Calculated properties

## SrIrAs₂ in Cmcm, no. 63
r2SCAN results
total magnetic moment per atom: 0.00 μB per atom

## Cu₃ScO₆ in Cmmm, no. 65
r2SCAN+U results
total magnetic moment per atom: 0.00 μB per atom